DFT results

Nb + Ir system (two neutral atoms in free space), lowest electronic state found, positive if the Ir end is positive
functional: scalar-relativistic r2SCAN
dipole moment (1.4 Å apart): -0.73 D
dipole moment (1.5 Å apart): -0.78 D
dipole moment (1.6 Å apart): -0.86 D
dipole moment (1.8 Å apart): -1.23 D
dipole moment (2 Å apart): -1.89 D

gaseous Be2Cl4, the dimer of BeCl2, from the crystal with space group Ibam, 2 formula units per primitive cell
functional: rev-vdW-DF2
dipole moment: 0.00 D
lowest harmonic wavenumber: 34 cm-1

K + Ba system (two neutral atoms in free space), lowest electronic state found, positive if the Ba end is positive
functional: scalar-relativistic r2SCAN
dipole moment (0.6 Å apart): -1.26 D
dipole moment (0.7 Å apart): -1.39 D
dipole moment (0.8 Å apart): -0.02 D
dipole moment (0.9 Å apart): 0.86 D
dipole moment (1 Å apart): 2.47 D
dipole moment (1.1 Å apart): 3.25 D

Cu + Pd system (two neutral atoms in free space), lowest electronic state found, positive if the Pd end is positive
functional: scalar-relativistic r2SCAN
dipole moment (1.3 Å apart): 0.94 D
dipole moment (1.4 Å apart): 1.00 D
dipole moment (1.5 Å apart): 0.92 D
dipole moment (1.6 Å apart): 0.81 D
dipole moment (1.8 Å apart): 0.60 D
dipole moment (2 Å apart): 0.48 D